formula; symmetry; system; method; result
uranium manganese germanide UMn2Ge2; I4/mmm, #139; under biaxial strain of +1.2% in the (001) plane; DFT (PBEsol); "density of states within about 0.2 eV of the Fermi level 1.710 states/eV per atom; spin polarisation near the Fermi level 62.51 %; largest spin moment on one atom 1.793 μB; energy relative to the unstrained cell 3.683 meV/atom; mean in-plane stress, positive in tension 2.809 GPa"
magnesium copper zinc oxide MgCu2Zn3O6; P31m, #157; -; MACE-MPA-0 (machine-learned potential); bulk modulus 123 GPa